At the HSE06 (partly with r2SCAN force constants) + T-matrix and Boltzmann transport level, Au incorporated on the Si sublattice in zinc-blende Ge0.5Si0.5 [F-43m] (ordered model, charge +1, no free-carrier scattering, 1e20 defects/cm³) (remark: the same calculation in r2SCAN missed its lab check on dopants that give free carriers; rough, as its electronic state depends on the k-points; the real, disordered material conducts heat much less well; rough, as an atom is too loosely held to be harmonic; the force constants are rough) shows a mean phonon-defect scattering rate from the force-constant change alone (0.5 THz) of 11 ns⁻¹, a mean phonon-defect scattering rate from the force-constant change alone (1 THz) of 380 ns⁻¹, a mean phonon-defect scattering rate from the force-constant change alone (1.5 THz) of 63 ns⁻¹, a mean phonon-defect scattering rate from the force-constant change alone (2 THz) of 44 ns⁻¹, a mean phonon-defect scattering rate from the force-constant change alone (3 THz) of 120 ns⁻¹ and a mean phonon-defect scattering rate from the force-constant change alone (4 THz) of 100 ns⁻¹. According to HSE06 (partly with r2SCAN force constants) + T-matrix and Boltzmann transport, an interstitial Si atom in α-gallium(III) oxide [R-3c] (charge +4, no free-carrier scattering, 1e20 defects/cm³) (remark: the same calculation in r2SCAN missed its lab check on dopants that give free carriers; the defect's scattering is probably a little low) has a mean phonon-defect scattering rate from the force-constant change alone (1.5 THz) of 16 ns⁻¹, a mean phonon-defect scattering rate from the force-constant change alone (2 THz) of 54 ns⁻¹, a mean phonon-defect scattering rate from the force-constant change alone (3 THz) of 320 ns⁻¹, a mean phonon-defect scattering rate from the force-constant change alone (4 THz) of 200 ns⁻¹, a mean phonon-defect scattering rate from the force-constant change alone (6 THz) of 200 ns⁻¹ and a mean phonon-defect scattering rate from the force-constant change alone (8 THz) of 260 ns⁻¹. According to PBEsol (partly with r2SCAN force constants) + T-matrix and Boltzmann transport, Sb on Zn's site in wurtzite ZnO [P63mc] (charge +2, 1 unpaired electron, no free-carrier scattering, 1e20 defects/cm³) (remark: the same calculation in r2SCAN missed its lab check on dopants that give free carriers; the defect's scattering is probably a little low; leaves out scattering by the defect's spin or reorientation) has a mean phonon-defect scattering rate from the force-constant change alone (1.5 THz) of 68 ns⁻¹, a mean phonon-defect scattering rate from the force-constant change alone (2 THz) of 87 ns⁻¹, a mean phonon-defect scattering rate from the force-constant change alone (3 THz) of 68 ns⁻¹ and a mean phonon-defect scattering rate from the force-constant change alone (4 THz) of 53 ns⁻¹. According to HSE06 (partly with r2SCAN force constants) + T-matrix and Boltzmann transport, C incorporated on the Be sublattice in wurtzite beryllium oxide [P63mc] (charge -2, C relaxed off the site, like an interstitial beside a vacancy, no free-carrier scattering, 1e20 defects/cm³) (remark: the same calculation in r2SCAN missed its lab check on dopants that give free carriers; the defect's scattering is probably a little low) has a mean phonon-defect scattering rate from the force-constant change alone (3 THz) of 5.1 ns⁻¹, a mean phonon-defect scattering rate from the force-constant change alone (4 THz) of 27 ns⁻¹, a mean phonon-defect scattering rate from the force-constant change alone (6 THz) of 240 ns⁻¹, a mean phonon-defect scattering rate from the force-constant change alone (8 THz) of 220 ns⁻¹, a mean phonon-defect scattering rate from the force-constant change alone (12 THz) of 200 ns⁻¹ and a mean phonon-defect scattering rate from the force-constant change alone (16 THz) of 200 ns⁻¹. At the r2SCAN + T-matrix and Boltzmann transport level, an interstitial Zn atom in 4H-silicon carbide [P63mc] (4H polytype, neutral, 1e20 defects/cm³) (remark: this method missed its lab check) shows a mean phonon-defect scattering rate from the force-constant change alone (2 THz) of 0.10 ns⁻¹, a mean phonon-defect scattering rate from the force-constant change alone (3 THz) of 0.60 ns⁻¹, a mean phonon-defect scattering rate from the force-constant change alone (4 THz) of 2.3 ns⁻¹, a mean phonon-defect scattering rate from the force-constant change alone (6 THz) of 24 ns⁻¹, a mean phonon-defect scattering rate from the force-constant change alone (8 THz) of 150 ns⁻¹ and a mean phonon-defect scattering rate from the force-constant change alone (12 THz) of 130 ns⁻¹. According to HSE06 (partly with r2SCAN force constants) + T-matrix and Boltzmann transport, an interstitial Fe atom in wurtzite gallium nitride [P63mc] (charge +2, 4 unpaired electrons, no free-carrier scattering, 1e20 defects/cm³) (remark: the same calculation in r2SCAN missed its lab check on dopants that give free carriers; the defect's scattering is probably a little low; leaves out scattering by the defect's spin or reorientation; the force constants are rough) has a mean phonon-defect scattering rate from the force-constant change alone (1 THz) of 0.15 ns⁻¹, a mean phonon-defect scattering rate from the force-constant change alone (1.5 THz) of 0.94 ns⁻¹, a mean phonon-defect scattering rate from the force-constant change alone (2 THz) of 4.0 ns⁻¹, a mean phonon-defect scattering rate from the force-constant change alone (3 THz) of 55 ns⁻¹, a mean phonon-defect scattering rate from the force-constant change alone (4 THz) of 150 ns⁻¹ and a mean phonon-defect scattering rate from the force-constant change alone (6 THz) of 130 ns⁻¹. At the PBEsol (partly with r2SCAN force constants) + T-matrix and Boltzmann transport level, Mn on Zn's site in ZnInGaO4 [R3m] (ordered model, charge +3, 2 unpaired electrons, no free-carrier scattering, 1e20 defects/cm³) (remark: the same calculation in r2SCAN missed its lab check on dopants that give free carriers; the defect's scattering is probably a little low; leaves out scattering by the defect's spin or reorientation; the real, disordered material conducts heat much less well) shows a mean phonon-defect scattering rate from the force-constant change alone (0.5 THz) of 0.085 ns⁻¹, a mean phonon-defect scattering rate from the force-constant change alone (1 THz) of 2.1 ns⁻¹, a mean phonon-defect scattering rate from the force-constant change alone (1.5 THz) of 20 ns⁻¹, a mean phonon-defect scattering rate from the force-constant change alone (2 THz) of 140 ns⁻¹, a mean phonon-defect scattering rate from the force-constant change alone (3 THz) of 99 ns⁻¹ and a mean phonon-defect scattering rate from the force-constant change alone (4 THz) of 110 ns⁻¹. At the HSE06 (partly with r2SCAN force constants) + T-matrix and Boltzmann transport level, an interstitial C atom in corundum (aluminum oxide) (charge -2, no free-carrier scattering, 1e20 defects/cm³) (remark: the same calculation in r2SCAN missed its lab check on dopants that give free carriers; the defect's scattering is probably a little low) shows a mean phonon-defect scattering rate from the force-constant change alone (2 THz) of 2.8 ns⁻¹, a mean phonon-defect scattering rate from the force-constant change alone (3 THz) of 24 ns⁻¹, a mean phonon-defect scattering rate from the force-constant change alone (4 THz) of 190 ns⁻¹, a mean phonon-defect scattering rate from the force-constant change alone (6 THz) of 210 ns⁻¹, a mean phonon-defect scattering rate from the force-constant change alone (8 THz) of 190 ns⁻¹ and a mean phonon-defect scattering rate from the force-constant change alone (12 THz) of 220 ns⁻¹.